Computed values

r²SCAN molecular dynamics gives a primary C recoil in carborundum (SiC) (F-43m) (bonded to 4 Si, 184-atom cell at 0 K, kicked about 3° off [110], 33° from pointing at a bonded neighbour, on a line that passes 0.2 Å from the C atom 3.1 Å ahead, one trajectory after a recoil of 27.1 eV) a number of C lattice sites left unoccupied of 1, a number of Si lattice sites left unoccupied of 0.00, a residual misplaced atom count (interstitial, shifted or anti-site) of 2, a N_repl (same-species replacements) of 0.00 and a final PKA displacement of 5.7 Å.
r²SCAN molecular dynamics predicts that a recoiling C atom in C (Fd-3m) (bonded to 4 C, 184-atom cell at 0 K, kicked about 3° off [-1-1-1], 69° from pointing at a bonded neighbour, on a line that passes 0.2 Å from the C atom 4.6 Å ahead, one trajectory after a recoil of 32.6 eV) has a number of C lattice sites left unoccupied of 1, a residual misplaced atom count (interstitial, shifted or anti-site) of 2, a N_repl (same-species replacements) of 0.00 and a final PKA displacement of 2.3 Å.